Simulation summary

Calculations on hexagonal ZrScP4 (P6/mmm) with PET-OMAD-S (machine-learned potential) yield a C11 of 136.0 GPa, a C12 of 144.1 GPa, a C13 of 55.99 GPa, a C33 of 193.2 GPa and a C44 of 9.15 GPa.
Calculations on trigonal CdZrN2 (P3m1) (using the ZnZrN2 cell parameters) with PET-MAD-S 1.6 (machine-learned potential) yield a C11 of 426.0 GPa, a C12 of 186.7 GPa, a C13 of 219.1 GPa, a C33 of 457.1 GPa and a C44 of -96.78 GPa.
With SevenNet-l3i5 (machine-learned potential), we obtain for PtNi4In (P-6m2) a C11 of 170.9 GPa, a C12 of 190.5 GPa, a C13 of 61.80 GPa, a C33 of 307.4 GPa and a C44 of 3.57 GPa.
With MACE-MPA-0 (machine-learned potential), we obtain for trigonal TiMoCo (P3m1) a C11 of 217.6 GPa, a C12 of 198.3 GPa, a C13 of 148.8 GPa, a C33 of 257.3 GPa and a C44 of -205.9 GPa.
With EAM (force field), we obtain for PtCu (P213) a C11 of 154.4 GPa, a C12 of 230.2 GPa and a C44 of 12.56 GPa.
With PET-MAD-S 1.6 (machine-learned potential), we obtain for CaZrN2 (I41/amd) a C11 of 340.1 GPa, a C12 of 80.68 GPa, a C13 of 73.27 GPa, a C33 of 309.8 GPa and a C44 of -127.3 GPa.
Calculations on NdAgSeTe (R-3m) with MACE-MPA-0+D3(BJ) (machine-learned potential) yield a C11 of 72.05 GPa, a C12 of 53.49 GPa, a C13 of 41.25 GPa, a C33 of 64.54 GPa and a C44 of -44.84 GPa.
With SOGGA11, we obtain for cubic Ba2UCuO6 (Fm-3m) (remark: doubtful: the cell is unstable against strain in DFT) a C11 of 10.20 GPa, a C12 of 115.8 GPa and a C44 of 40.02 GPa.
With SevenNet-0 (machine-learned potential), we obtain for trigonal In2Al2NP3 (P3m1) (remark: doubtful: the cell is unstable against strain in DFT) a C11 of -116.3 GPa, a C12 of 273.6 GPa, a C13 of 52.87 GPa, a C33 of 134.6 GPa and a C44 of 13.10 GPa.
With MACE-MPA-0 (machine-learned potential), we obtain for Ti8Rh (I4/mmm) a C11 of 69.33 GPa, a C12 of 179.4 GPa, a C13 of 102.7 GPa, a C33 of 159.7 GPa and a C44 of 39.26 GPa.
With rev-vdW-DF2, we obtain for tetragonal MgGeO2 (I4mm) (remark: doubtful: the cell is unstable against strain in DFT) a C11 of 94.10 GPa, a C12 of 113.6 GPa, a C13 of 35.68 GPa, a C33 of 96.29 GPa and a C44 of 15.38 GPa.
With DFT (PBEsol), we obtain for rhombohedral Mo3Ru4Zn (R-3m) (remark: doubtful: the cell is unstable against strain in DFT) a C11 of 408.9 GPa, a C12 of 264.8 GPa, a C13 of 181.4 GPa, a C33 of 454.0 GPa and a C44 of -73.01 GPa.